Q: What does r2SCAN meta-GGA give for W at infinite dilution in C16Nb15W [#229]?
A: The dopant solution energy is 0.46 eV, the dopant solution energy at the solubility limit is 0.81 eV, the volume change per dopant atom is -2.0 Å3 and the solute-vacancy binding energy is 0.19 eV.

Task: estimate the r2SCAN meta-GGA result for sodium zinc orthosilicate(110) [#7] (remark: may be polar).
Answer: specific surface energy 0.83 J m-2